Compound, Space group, Method, Mean distance from the P site to its 4 nearest neighbours [Å]
monoclinic GaIn3P2Sb2, "Pm, No. 6", r2SCAN+rVV10, 2.539